Ag4Au3Cu2Sn3 (P3m1); HSE06; computed bandgap energy 0.00 eV
Rb4CdAs2 (R-3m); LAK; computed bandgap energy 0.82 eV